Within HSE, CuAl3As2Te2 [P-4m2] is found to have a heat of formation of -0.56 eV/atom.

Within HSE, tetragonal Cr$_2$Co$_5$Ni [I4/mmm] (remark: doubtful: it includes the strain energy of another functional's geometry) is found to have a heat of formation of 0.16 eV/atom.

orthorhombic Si$_{13}$C [Imm2] was studied in BLYP (remark: doubtful: it includes the strain energy of another functional's geometry), where its heat of formation equals 0.12 eV/atom.

Within vdW-DF-C09, hexagonal Ti$_2$PtAl$_3$ [P6$_3$/mmc] (remark: doubtful: it includes the strain energy of another functional's geometry) is found to have a heat of formation of -0.65 eV/atom.

Within RPA@r²SCAN, tetragonal Hf$_2$FePdP$_2$ [P-4m2] is found to have a heat of formation of -0.76 eV/atom.

monoclinic HfCr$_2$N [Cm] was studied in LDA (remark: doubtful: it includes the strain energy of another functional's geometry), where its heat of formation equals -0.51 eV/atom.

Within LDA, tetragonal W$_3$Mo$_3$Ni$_2$ [P4mm] is found to have a heat of formation of 0.12 eV/atom.

Within LDA, rhombohedral zirconium germanate (ZrGeO$_4$) [R-3m] is found to have a heat of formation of -2.60 eV/atom.

Within r²SCAN, tetragonal Zr$_2$Ti$_2$BiSb [I4mm] is found to have a heat of formation of -0.55 eV/atom.

Within AM05, monoclinic Y$_2$Cr$_2$C$_3$ [C2/m] (remark: doubtful: it includes the strain energy of another functional's geometry) is found to have a heat of formation of -0.38 eV/atom.

triclinic CuAgCdGeSe$_2$Te$_2$ [P1] was studied in SCAN+rVV10 (remark: doubtful: it includes the strain energy of another functional's geometry), where its heat of formation equals -0.23 eV/atom.

Within LDA, ZrPt2Cu [I4/mmm] (remark: doubtful: it includes the strain energy of another functional's geometry) is found to have a heat of formation of -0.83 eV/atom.